Y2ScInN4 (Cmmm), -2.4% biaxial strain in the (001) plane
functional: GGA-PBEsol
lowest ω_opt(Γ) (< 0 if imaginary): 92.64 cm^-1

SiC (C2/m), -3.6% axial strain along [100] at fixed cross-section
functional: r²SCAN
lowest ω_opt(Γ) (< 0 if imaginary): 224.5 cm^-1

Lu2CrO6 (I-42m)
functional: r²SCAN
lowest ω_opt(Γ) (< 0 if imaginary): 74.94 cm^-1
average electronic part of the relative permittivity: 4.293
directionally averaged long-wavelength refractive index: 2.072
optical birefringence (extraordinary minus ordinary): -0.023

AlVO4 (F-43m), at 1.5 GPa
functional: GGA-PBEsol
lowest ω_opt(Γ) (< 0 if imaginary): -68.80 cm^-1

fluorite CaF2
functional: r²SCAN
lowest ω_opt(Γ) (< 0 if imaginary): 262.1 cm^-1
κl,avg (300 K): 11.05 W m⁻¹ K⁻¹
average κL at 300 K (isotopically pure): 11.11 W m⁻¹ K⁻¹
experimental value: thermal conductivity 9.7 W/(m K) (fluorite, 300 K)

Ag2CdGeS4 (I-4)
functional: r²SCAN
lowest ω_opt(Γ) (< 0 if imaginary): 25.40 cm^-1

WPt5 (P-62m), +3% axial strain along [1-100] at fixed cross-section
functional: EAM (force field)
lowest ω_opt(Γ) (< 0 if imaginary): 35.16 cm^-1

ZrNbW2N2 (Amm2)
functional: MACE-MPA-0 (machine-learned potential)
lowest ω_opt(Γ) (< 0 if imaginary): -46.34 cm^-1

BaSrCu2Zn2 (P-3m1)
functional: HSE06
lowest ω_opt(Γ) (< 0 if imaginary): 57.98 cm^-1

In4Co4BiSb3 (P-43m)
functional: GGA-PBEsol
lowest ω_opt(Γ) (< 0 if imaginary): 60.38 cm^-1

Ti2Ru3Bi2 (R3m)
functional: PET-MAD-S 1.6 (machine-learned potential)
lowest ω_opt(Γ) (< 0 if imaginary): 87.06 cm^-1

PbNi2Sn2O7 (I4/mmm), constrained to the BaNi2Sn2O7 lattice
functional: r²SCAN
lowest ω_opt(Γ) (< 0 if imaginary): -73.92 cm^-1

CaMgTl2BrCl5 (P1), under 3 GPa
functional: r²SCAN
lowest ω_opt(Γ) (< 0 if imaginary): 34.50 cm^-1
average electronic part of the relative permittivity: 3.653
directionally averaged long-wavelength refractive index: 1.911

Be3Cu5S6Se2 (P3m1)
functional: MACE-MPA-0 (machine-learned potential)
lowest ω_opt(Γ) (< 0 if imaginary): 29.12 cm^-1

CaPtAu2 (P4/mmm)
functional: MACE-MPA-0 (machine-learned potential)
lowest ω_opt(Γ) (< 0 if imaginary): 77.13 cm^-1

AgNi5 (Pmmm)
functional: GGA-PBEsol
lowest ω_opt(Γ) (< 0 if imaginary): 94.41 cm^-1